Computed values

When gaseous CHF2CN⁺ (doublet, cation of: difluoroacetonitrile) is calculated with ωB97X-D3(BJ), the Hirshfeld spin population ρ_s of the C center without bonds to H is 0.10 and the Hirshfeld atomic spin population of nitrogen is 0.48.
We ran rev-vdW-DF2//r2SCAN+rVV10 on the reaction [C4H9S]* + Mo(PhEt)2 → [C4H9S]Mo(PhEt)* + PhEt (Mo(PhEt)2 = bis(ethylbenzene)molybdenum) at a full inhibitor layer of butanethiol (bound by BuSH → C4H9S* + ½ H2; 5.6 per nm²), less one molecule per cell, on clean TiN (100) facet (1.78 nm² supercell) (remark: not checked against measurements; a product has no bond to the surface, and might desorb; a structure isn't fully relaxed; the reference layer relaxed to a lower form) and found that its overall energy change of reaction from isolated reactants to isolated products is 1.64 eV.
When an In atom (neighbours O at 2.05, 2.05, 2.06, 2.18 and 2.34 Å; nearest metal Ga at 3.10 Å; 2.48 Å from the defect) at an O vacancy holding one H (charge 0; as H on metal; the missing O was bonded to 2 In and 1 Ga; nearest metals Ga at 2.1 Å, Ga at 2.3 Å, In at 2.5 Å, In at 2.7 Å and In at 3.4 Å) in amorphous InGaZnO4 is calculated with LAK on r2SCAN geometries (remark: a learned potential made the glass; it may ionize in a larger cell; this form is never the stable one in HSE06), the atomic s spin population ρ_s in the PAW sphere is 0.003 electrons, the spin-up minus spin-down p occupancy of the atom's PAW sphere is 0.002 electrons and the spin-up minus spin-down d occupation in the atom's PAW sphere is 0.001 electrons.
When AlMe3 adsorbed on amorphous Si3N4 with 4.3 NH2 and 4.3 NH per nm² (coverage 0.86 per nm², intact) is calculated with RPA@PBEsol//r2SCAN+rVV10 (remark: not checked against measurements; one small patch, and a learned potential made the glass; counts from the monomer, though the vapour can be largely dimers; the surface is metastable, as it has a lower form), the E_slab+ads − E_slab − E_ads,free is -1.40 eV.